DFT results

Compound & Symmetry & System & Theory & Remark & Result \\
\hline
tetragonal HfSnSi2O8 & #119 & - & DFT (PBEsol) & - & m_e* 0.42 mₑ \\
rhombohedral AgInSSe (11-20) surface & #160 & 3.8 Å thick layer & DFT (LDA) & doubtful: it includes the strain energy of another functional's geometry & specific surface energy 0.5 J/m2 \\
orthorhombic Ta3CN2 & #25 & neutral carbon on the nitrogen site (C_N) (site 3 of 3), 24-atom supercell & DFT (r2SCAN) & - & N(E) within ~0.4 eV of E_F 0.254 states/eV per atom \\
monoclinic HfW3O8 & #12 & - & DFT (PBEsol) & - & N(E) within ~0.4 eV of E_F 0.420 states/eV per atom \\
trigonal CdZnSSe (11-20) surface & #156 & 8.2 Å thick layer & DFT (r2SCAN) & - & electron affinity (EA) 3.9 eV \\
Ti2C & Fd-3m & - & PW91 & - & N(E) within ~0.4 eV of E_F 0.542 states/eV per atom \\
monoclinic B12GeC2 & #8 & - & DFT (PBEsol) & - & mean interatomic distance between carbon and its 4 nearest neighbouring atoms 1.591 Å; mean interatomic distance between germanium and its 4 nearest neighbouring atoms 2.050 Å \\
TaNbSSe3 & P3m1 & Cl substituting for Se (site 2 of 6), 1 in 18 & vdW-DF-C09 & doubtful: it includes the strain energy of another functional's geometry & substitution energy -1.3 eV \\
TiTaW2 & Cmm2 & (010) surface, 6.9 Å film & DFT (PBE) & - & work function Φ 4.7 eV \\
Cs3Rb3Cl3IBr2 & Cmm2 & - & hybrid DFT (HSE06) & - & calculated largest spacing between adjacent energy levels near the Fermi level 5.437 eV; calculated HOMO-LUMO gap 5.437 eV \\
tetragonal tantalum tetratelluride & #124 & - & PET-OMat-S (machine-learned potential) & - & stiffness matrix element C44 8.44 GPa; Hill-averaged Poisson ratio 0.342; longitudinal wave velocity of the polycrystalline aggregate 2.421 km s⁻¹; shear sound speed (polycrystalline) 1.186 km s⁻¹; Debye characteristic temperature from elastic data 127.6 K \\
rutile SnO2 & P42/mnm & (100) surface, 4.8 Å film & PBE+D3(BJ) & doubtful: it includes the strain energy of another functional's geometry & specific surface energy 1.4 J/m2 \\
cubic Cd3ZnS4 & #215 & neutral vacant zinc site (Va_Zn), 32-atom supercell & DFT (PBE) & doubtful: the moment doesn't fit the electron count, so bands are partly filled on this k-mesh & total spin moment per cell 0.672 μB; largest local spin magnetic moment μ_spin 0.058 μB \\
trigonal Bi2Sb4Te9 & #164 & - & PET-OMAD-S+D3(BJ) (machine-learned potential) & - & Voigt–Reuss–Hill shear modulus 20.08 GPa; E_VRH 52.54 GPa; stiffness matrix element C11 72.33 GPa; stiffness matrix element C12 25.55 GPa; stiffness matrix element C13 38.84 GPa; stiffness matrix element C33 59.87 GPa \\
orthorhombic BAlN2 & #31 & - & DFT (LDA) & - & calculated band gap E_g 4.1 eV \\
rhombohedral MgZnO2 & #160 & - & SevenNet-l3i5 (machine-learned potential) & - & mean atomic volume 12 Å3/atom \\
Ge2NBr & Pmn21 & sheet, 1 layer & HSE06@PBE & - & ionization potential 5.5 eV \\
monoclinic YGaAlN3 & #8 & - & DFT (LDA) & - & m_e* 0.61 mₑ \\
monoclinic HfSnS3O & #8 & - & DFT (r2SCAN) & - & ρ 5.431 g/cm^3; mean distance to the closest neighbouring atom 2.236 Å; a 8.112 Å; unit-cell parameter b 8.478 Å; cell parameter along the c axis 7.304 Å; interaxial angle β in the conventional cell 94.61 deg \\
Ti4Mo4C5 & Cm & neutral Ti vacancy (site 1 of 3), 26-atom cell, from the pure elements & MACE-MPA-0 (machine-learned potential) & - & formation energy 4.5 eV \\
BaZnF4 & Cmc21 & (010) surface, 14.6 Å film & DFT (PBEsol) & - & electron affinity (EA) 2.6 eV \\
rhombohedral InGaO3 (0001) surface & #148 & 14.0 Å thick layer & DFT (LDA) & - & specific surface energy 1.4 J/m2 \\
Al2AsP & P3m1 & neutral Al vacancy (next to 1 As and 3 P), 32-atom cell, from the pure elements & DFT (r2SCAN) & doubtful: it includes the strain energy of another functional's geometry & formation energy 5.1 eV \\
BiSbSTe2 & R3m & sheet, 1 layer & r2SCAN+D3(BJ) & doubtful & electron affinity (EA) 4.0 eV \\